RPBE//rev-vdW-DF2 predicts that the surface reaction CHNH(ads) → HCN(ads) + H(ads) on C49-TiSi2(021) with Si termination (lattice parameters a < c < b) has an activation barrier from the adsorbed reactant of 1.05 eV.
RPBE predicts that NO/TiN(111) (Ti-terminated, clean) (intact molecule, surface coverage 1.08 nm^-2) (remark: the slab's magnetism is unchecked) has a shortest bond from adsorbate N to surface Ti of 1.93 Å.